DFT results

formula & symmetry & system & method & result & expt. \\
\hline
Cu2 Hg1 Pb1 S3 Se1 & P1 & P1 ordering, 67% unlike pairs & r²SCAN & volumetric mass density 6.411 g/cm^3; mean nearest-neighbour (NN) spacing 2.375 Å & - \\
Zn2SSe & Cm & Cm order with 61% unlike pairs & r²SCAN & volumetric mass density 4.760 g/cm^3; mean nearest-neighbour (NN) spacing 2.364 Å; a-axis lattice constant 20.29 Å; unit-cell edge length b 3.909 Å; lattice parameter c 6.767 Å; β (conventional cell) 109.4 degrees & - \\
Al1 S1 & P6$_3$/mmc & - & rev-vdW-DF2 & volumetric mass density 2.248 g/cm^3; mean nearest-neighbour (NN) spacing 2.321 Å; a-axis lattice constant 3.569 Å; lattice parameter c 15.81 Å; ⟨d⟩ from the Al site to its 4 NNs 2.388 Å & - \\
Cu1 Hf1 Zr1 & P4/nmm & - & r²SCAN & volumetric mass density 9.777 g/cm^3; mean nearest-neighbour (NN) spacing 2.826 Å; a-axis lattice constant 3.181 Å; lattice parameter c 11.19 Å; ⟨d⟩ from the Hf site to its 8 NNs 2.927 Å & - \\
Ag1 Co1 La2 & P2/m & - & r²SCAN & volumetric mass density 7.576 g/cm^3; mean nearest-neighbour (NN) spacing 2.897 Å; a-axis lattice constant 3.649 Å; unit-cell edge length b 3.575 Å; lattice parameter c 7.532 Å; β (conventional cell) 97.43 degrees & - \\
Br1 Cd1 Cl2 Rb1 & P4/mmm & - & HSE06 & volumetric mass density 3.797 g/cm^3; mean nearest-neighbour (NN) spacing 2.869 Å; a-axis lattice constant 5.244 Å; lattice parameter c 5.545 Å; ⟨d⟩ from the Rb site to its 12 NNs 3.780 Å & - \\
La1 Ni1 O3 & Imma & - & r²SCAN & volumetric mass density 7.333 g/cm^3; mean nearest-neighbour (NN) spacing 2.026 Å; a-axis lattice constant 5.379 Å; unit-cell edge length b 7.578 Å; lattice parameter c 5.458 Å; shortest interatomic distance involving Ni 1.917 Å & La1 Ni1 O3 (perovskite, R-3c): density = 7.212 g/cm³ (from unit-cell volume) \\
C$_3$H$_6$N$_8$O$_6$ & P$\bar{1}$ & at a pressure of 2 GPa & r²SCAN+D3(BJ) & volumetric mass density 2.060 g/cm^3; mean nearest-neighbour (NN) spacing 1.161 Å; shortest C–neighbor distance in the first coordination shell 1.077 Å; maximum first-shell bond length around carbon 1.423 Å; volume change -10.31 % & - \\
Mo3 Ni1 Rh2 & P$\bar{6}$m2 & - & r²SCAN & volumetric mass density 10.84 g/cm^3; mean nearest-neighbour (NN) spacing 2.672 Å; a-axis lattice constant 2.735 Å; lattice parameter c 13.06 Å; ⟨d⟩ from the Rh site to its 12 NNs 2.730 Å & - \\
In3 Ti5 & P6$_3$/mcm & - & r²SCAN & volumetric mass density 6.322 g/cm^3; mean nearest-neighbour (NN) spacing 2.762 Å; a-axis lattice constant 8.063 Å; lattice parameter c 5.446 Å; ⟨d⟩ from the In site to its 11 NNs 2.942 Å & - \\
Cd2 Hg3 S4 Se1 & Imm2 & - & HSE06 & volumetric mass density 6.469 g/cm^3; mean nearest-neighbour (NN) spacing 2.572 Å; a-axis lattice constant 4.220 Å; unit-cell edge length b 4.220 Å; lattice parameter c 29.80 Å; ⟨d⟩ from the Cd site to its 4 NNs 2.579 Å & - \\
rhombohedral BaTiO$_3$ & - & - & r²SCAN & volumetric mass density 5.944 g/cm^3; mean nearest-neighbour (NN) spacing 2.053 Å; a-axis lattice constant 5.680 Å; lattice parameter c 6.994 Å; shortest interatomic distance involving Ti 1.872 Å & a = 5.656, c = 6.951 Å (rhombohedral, hexagonal axes); BaTiO3 (P4mm): density = 6.017 g/cm³ (theoretical (fully dense) density) \\
Co1 Ge2 & I4/mmm & - & r²SCAN & volumetric mass density 8.135 g/cm^3; mean nearest-neighbour (NN) spacing 2.508 Å; a-axis lattice constant 3.304 Å; lattice parameter c 7.637 Å; shortest interatomic distance involving Co 2.584 Å & Co1 Ge2 (face-centered orthorhombic): density = 7.5 g/cm³ \\
Lu2ScAgO6 & P-1 & - & r²SCAN & volumetric mass density 8.023 g/cm^3; mean nearest-neighbour (NN) spacing 2.081 Å; a-axis lattice constant 3.378 Å; unit-cell edge length b 5.397 Å; lattice parameter c 6.964 Å; ⟨d⟩ from the Ag site to its 4 NNs 1.999 Å & - \\
TiAuF6 & Fm-3m & - & r²SCAN & volumetric mass density 4.302 g/cm^3; mean nearest-neighbour (NN) spacing 1.920 Å; a-axis lattice constant 8.213 Å; ⟨d⟩ from the Ti site to its 6 NNs 1.876 Å & - \\
P1 S5 W1 & C2/c & - & r²SCAN & volumetric mass density 4.104 g/cm^3; mean nearest-neighbour (NN) spacing 2.138 Å; a-axis lattice constant 7.575 Å; unit-cell edge length b 10.29 Å; lattice parameter c 8.642 Å; β (conventional cell) 115.7 degrees & - \\
Ba2 Hf1 S1 Se1 Te2 & Immm & - & r²SCAN & volumetric mass density 5.964 g/cm^3; mean nearest-neighbour (NN) spacing 2.897 Å; a-axis lattice constant 4.980 Å; unit-cell edge length b 5.210 Å; lattice parameter c 17.59 Å; ⟨d⟩ from the Hf site to its 6 NNs 2.672 Å & - \\
Ca1 Cd3 Se2 Te2 & P3m1 & - & r²SCAN & volumetric mass density 4.847 g/cm^3; mean nearest-neighbour (NN) spacing 2.749 Å; a-axis lattice constant 4.534 Å; lattice parameter c 15.21 Å; ⟨d⟩ from the Ca site to its 4 NNs 2.999 Å & - \\
V9Nb4 & R-3m & - & PBEsol & volumetric mass density 7.243 g/cm^3; mean nearest-neighbour (NN) spacing 2.549 Å; a-axis lattice constant 4.953 Å; lattice parameter c 26.87 Å; average distance from the Nb site to the atoms in its nearest-neighbour shell 2.933 Å & - \\
Hf1 Mn1 Rh1 Ru1 & P$\bar{4}$2m & - & PBEsol & volumetric mass density 12.14 g/cm^3; mean nearest-neighbour (NN) spacing 2.672 Å; a-axis lattice constant 6.255 Å; lattice parameter c 6.118 Å; ⟨d⟩ from the Ru site to its 14 NNs 2.867 Å & - \\
Pt1 Si2 Ta2 & Immm & - & PBEsol & volumetric mass density 13.60 g/cm^3; mean nearest-neighbour (NN) spacing 2.467 Å; a-axis lattice constant 3.771 Å; unit-cell edge length b 5.199 Å; lattice parameter c 7.639 Å; ⟨d⟩ from the Ta site to its 15 NNs 2.959 Å & - \\
Mo1 S6 Sn1 Zr1 & Cm & - & r²SCAN+D3(BJ) & volumetric mass density 4.351 g/cm^3; mean nearest-neighbour (NN) spacing 2.478 Å; a-axis lattice constant 13.12 Å; unit-cell edge length b 3.516 Å; lattice parameter c 8.512 Å; β (conventional cell) 104.4 degrees & - \\
Al4S4SeTe & C2/m & - & PBEsol & volumetric mass density 3.015 g/cm^3; mean nearest-neighbour (NN) spacing 2.321 Å; a-axis lattice constant 11.20 Å; unit-cell edge length b 3.713 Å; lattice parameter c 11.93 Å; β (conventional cell) 100.3 degrees & - \\
Mg4SSe2Te & I-42m & - & r²SCAN & volumetric mass density 3.202 g/cm^3; mean nearest-neighbour (NN) spacing 2.532 Å; a-axis lattice constant 6.008 Å; lattice parameter c 11.92 Å; ⟨d⟩ from the Mg site to its 4 NNs 2.599 Å & - \\
Hf4 Rh1 Ru1 & P4/mmm & - & r²SCAN & volumetric mass density 13.82 g/cm^3; mean nearest-neighbour (NN) spacing 2.806 Å; a-axis lattice constant 3.242 Å; ⟨d⟩ from the Hf site to its 14 NNs 3.089 Å & - \\
Ni8Li & I4/mmm & - & r²SCAN & volumetric mass density 8.332 g/cm^3; mean nearest-neighbour (NN) spacing 2.435 Å; a-axis lattice constant 7.379 Å; lattice parameter c 3.488 Å; ⟨d⟩ from the Ni site to its 12 NNs 2.460 Å & - \\
In1 Pa1 Ru2 & Fm$\bar{3}$m & biaxially strained by +0.8% in the (001) plane & PBEsol & volumetric mass density 12.60 g/cm^3; mean nearest-neighbour (NN) spacing 2.863 Å; shortest Pa–neighbor distance in the first coordination shell 2.863 Å; maximum first-shell bond length around protactinium 2.863 Å; (001) out-of-plane strain -1.124 % & - \\
B1 In4 N4 Sb1 & R3m & - & r²SCAN+rVV10 & volumetric mass density 6.542 g/cm^3; mean nearest-neighbour (NN) spacing 2.042 Å; a-axis lattice constant 3.301 Å; lattice parameter c 52.27 Å; ⟨d⟩ from the B site to its 4 NNs 1.843 Å & - \\
La4 O3 & I4/mmm & - & r²SCAN & volumetric mass density 7.225 g/cm^3; mean nearest-neighbour (NN) spacing 2.559 Å; a-axis lattice constant 5.129 Å; lattice parameter c 10.55 Å; average distance from the La site to the atoms in its nearest-neighbour shell 2.580 Å & - \\
MgCdSi2As4 & Fmm2 & - & r²SCAN & volumetric mass density 4.331 g/cm^3; mean nearest-neighbour (NN) spacing 2.445 Å & - \\
Nb1 S4 Ta1 & P1 & - & r²SCAN+D3(BJ) & volumetric mass density 5.729 g/cm^3; mean nearest-neighbour (NN) spacing 2.452 Å; a-axis lattice constant 7.192 Å; unit-cell edge length b 8.799 Å; lattice parameter c 8.807 Å & - \\
Pd3Cd & Pm-3m & - & r²SCAN & volumetric mass density 11.23 g/cm^3; mean nearest-neighbour (NN) spacing 2.826 Å; a-axis lattice constant 3.997 Å; ⟨d⟩ from the Cd site to its 12 NNs 2.826 Å & - \\